First-principles data

[r²SCAN] orthorhombic BaNi₄As₂ (#65): enthalpy of formation = -0.48 eV atom⁻¹
[r²SCAN] monoclinic V₂O₃(SeO₃)₂ (#14): enthalpy of formation = -1.67 eV atom⁻¹
[r²SCAN] hexagonal MgIrP (#189): enthalpy of formation = -0.69 eV atom⁻¹
[r²SCAN] trigonal PbInIO₆ (#149): enthalpy of formation = -1.00 eV atom⁻¹
[r2SCAN+U] monoclinic Sr₃Co₂TaO₉ (#5): enthalpy of formation = -2.53 eV atom⁻¹
[r2SCAN+rVV10] K3AgSe4 (Immm): enthalpy of formation = -0.81 eV atom⁻¹
[r²SCAN] NaLiPuO3 (P21/m): enthalpy of formation = -2.61 eV atom⁻¹
[r2SCAN+rVV10] C15H11MnN12 (P-1): enthalpy of formation = 0.11 eV atom⁻¹
[r²SCAN] rhombohedral MgRh₂IrO₆ (#146): enthalpy of formation = -1.27 eV atom⁻¹
[r²SCAN] orthorhombic RhO(OH) (#31): enthalpy of formation = -1.02 eV atom⁻¹
[r²SCAN] tetragonal La₂NiZnC (#123): enthalpy of formation = -0.28 eV atom⁻¹
[r2SCAN+rVV10] TiNiBi (Pmma): enthalpy of formation = -0.28 eV atom⁻¹
[r²SCAN] trigonal BiHfTaO₆ (#163): enthalpy of formation = -2.81 eV atom⁻¹
[r2SCAN+rVV10] triclinic Li₂CaIrCl₈ (#2): enthalpy of formation = -1.65 eV atom⁻¹
[r²SCAN] hexagonal Ti₆MnBi₂ (#189): enthalpy of formation = -0.15 eV atom⁻¹
[r²SCAN] orthorhombic La₂FeGe₃ (#69): enthalpy of formation = -0.70 eV atom⁻¹